Simulation summary

r2SCAN run on chromium niobate (CrNbO4) in No. 60 finished: maximum local magnetic moment = 2.33 μB, μ_0M_s = 0.00 T, energy gain of the FM state over the most stable alternative spin configuration = -42 meV per magnetic atom
r2SCAN+rVV10 run on BaTe2 in I4/mcm finished: formation energy per atom = -1.43 eV atom⁻¹
r2SCAN+rVV10 run on Sb3O4F in P2/c finished: shear modulus μ = 24 GPa, tensile modulus = 61 GPa
PBEsol run on Sc3MgAl in Cmcm finished: bulk modulus B = 65 GPa
r2SCAN run on copper zinc tungsten nitride (CuZn18W17N36) in No. 156 (remark: the magnetic order is undecided) finished: maximum local magnetic moment = 0.17 μB, μ_0M_s = 0.02 T, energy gain of the FM state over the most stable alternative spin configuration = 1 meV per magnetic atom
r2SCAN run on manganese gallium nitride (Mn3GaN) in No. 221 finished: shear modulus μ = 68 GPa, tensile modulus = 169 GPa
r2SCANh run on iron gallium aluminum nitride (FeGa7Al24N32) in No. 8 (remark: the magnetic order is undecided) finished: maximum local magnetic moment = 3.70 μB, μ_0M_s = 0.09 T
PBEsol against the same mixture relaxed again run on C16 Zr2Ni, compare: mixture finished: ΔE vs. competing-phase mixture (PBEsol) = -33 meV per atom
r2SCAN+rVV10 run on barium niobium oxide (Ba2NbO4) in No. 139 finished: shear modulus μ = 57 GPa, tensile modulus = 149 GPa
r2SCAN run on SiPN3 in P21 finished: V/N = 11.2 Å³ per atom
r2SCAN run on Th-Cu-Ga compound ThCu2Ga3 in No. 191 finished: V/N = 16.9 Å³ per atom
r2SCAN+rVV10 run on PdGa15Ge4Sb8Te4 in No. 8 finished: bulk modulus B = 56 GPa
r2SCAN run on Mg2HfTi2N5 in Immm finished: total magnetic moment per atom = 0.00 Bohr magnetons per atom
r2SCAN run on Zr-Tc-Co compound Zr2TcCo in No. 225, (331) face finished: vacuum work function = 3.94 eV
HSE06 run on Na2BaSi2O6 in No. 4 finished: computed E_g = 6.16 eV
the study of a defect (r2SCAN+rVV10, against HSE06's band edges) run on TbAs3Te6 in No. 11, hydrogen in an interstitial position finished: defect formation energy at mid-gap under the most favorable growth conditions = 1.24 eV, E_f(H_i⁺, E_F = E_VBM) = 1.23 eV